Q: What does HISS+SOC give for a (1 1 0)-oriented surface of orthorhombic Au2RhNb2 (Immm) (thickness t = 9.3 Å)?
A: The calculated energy band gap is 0.00 eV.

Task: estimate the SCAN+rVV10 result for Rb2ZrCl6 (I4/m).
Answer: calculated energy band gap 3.96 eV

Q: What does PBEsol give for a (1 1 0)-oriented surface of tetragonal CuRh4Zr5 (P4/mmm) (thickness t = 9.3 Å)?
A: The calculated energy band gap is 0.00 eV.

Task: estimate the r2SCAN+D3(BJ)-ATM result for a (1 0 0)-oriented surface of tetragonal Ra2TeF2 (I4/mmm) (thickness t = 6.6 Å).
Answer: calculated energy band gap 0.00 eV

Task: estimate the r2SCAN result for a (0 1 0)-oriented surface of monoclinic TaLaCa2O6 (C2/m) (thickness t = 11.7 Å).
Answer: calculated energy band gap 3.40 eV

Q: What does HSE06 give for delafossite CuYO2 (R-3m)?
A: The calculated energy band gap is 3.96 eV.
In the lab, CuYO2 (phase not stated) shows an optical gap of 3.5 eV.

Task: estimate the vdW-DF2 result for a (0 1 0)-oriented surface of monoclinic CdRb2SbH (P2_1/m) (thickness t = 9.4 Å).
Answer: calculated energy band gap 0.90 eV

Task: estimate the PBEsol result for a (0001)-oriented surface of hexagonal In2Se (indium(I) selenide) (P6_3/mmc) (thickness t = 22.5 Å).
Answer: calculated energy band gap 0.00 eV